Computed values

Formula; Case; Functional; Remark; κL at 300 K with 1 × 10¹⁷ defects/cm³ [W m⁻¹ K⁻¹]; κ_lat(300 K) at a defect concentration of 1×10¹⁸ cm⁻³ [W m⁻¹ K⁻¹]; κph (T = 300 K, n_def = 1 × 10¹⁹ cm⁻³) [W m⁻¹ K⁻¹]; kph (300 K, defect conc. 1e20 cm⁻³) [W m⁻¹ K⁻¹]
4H-silicon carbide; As in an interstitial position (As_i), 4H host, orientation-averaged, defect in the +5 charge state, scattering by free electrons and holes omitted; r²SCAN + T-matrix and Boltzmann transport; "this method missed its lab check on dopants that give free carriers; the defect's scattering is probably a little low"; 427; 413; 328; 167